Calculated properties

| crystal | system | theory | remark | lower bound on the uptake rate on Mo(110) relative to that on Si₃N₄ at 250 °C, as log10 | lower bound on the uptake rate on Mo(110) relative to that on Si₃N₄ at 400 °C, as log10 | lower bound on the uptake rate on Mo(110) relative to that on Si₃N₄ at 550 °C, as log10 | upper limit of log10 of the uptake rate on Mo(110) over that on Si₃N₄ at 250 °C | upper limit of log10 of the uptake rate on Mo(110) over that on Si₃N₄ at 400 °C | upper limit of log10 of the uptake rate on Mo(110) over that on Si₃N₄ at 550 °C |
|---|---|---|---|---|---|---|---|---|---|
| bare Mo(110) versus amorphous Si3N4 with 4.3 NH2 and 4.3 NH per nm² | initial uptake of MoCl5 after the inhibitor methanesulfonic acid (100 Pa; a full layer wherever it stays), precursor at 10 Pa | transition-state theory on r²SCAN+rVV10 (no better than guessing on published processes) | this method missed its lab check on sticking probabilities; first steps on ideal surfaces, not a film's selectivity; one patch of a glass that a learned potential made; the limits are for a further step that takes 1 s or no time; the slab has a lower form; this approach missed its lab check on selectivity; uptake on Mo(110) is rough; uptake on Si3N4 is rough | 5.8 | 1.8 | -0.7 | 18.9 | 13.4 | 11.2 |